Simulation summary

r²SCAN gives Al at the Zn position in rhombohedral ZnInGaO₄ (indium gallium zinc oxide) (R3m) (ordered cell, defect charge +1) an on-site spring constant k_min of aluminum in the most compliant direction of 19.1 eV/Å², an Al self-force constant in the principal direction of intermediate stiffness of 24.1 eV/Å² and a maximum principal value of the onsite force-constant tensor Φii of the aluminum atom of 24.1 eV/Å².
r²SCAN gives an O atom (neighbours Zn at 1.99 Å (which has 4 O), Zn at 2.06 Å (5 O), In at 2.10 Å (5 O), In at 2.19 Å (4 O); 3.26 Å from the defect) at an O vacancy (charge +1; the missing O was bonded to 2 In and 2 Zn; nearest metals In at 2.0 Å, Zn at 2.1 Å, In at 2.5 Å, Zn at 2.6 Å and Zn at 3.4 Å) in non-crystalline In-Zn oxide of metal composition In:Zn = 1:5 (remark: a learned potential made the glass; it may ionize in a larger cell; this form is never the stable one in HSE06) a s contribution to the local spin moment in the PAW sphere of 0.009 electrons and a np↑ − np↓ within the atomic PAW sphere of 0.051 electrons.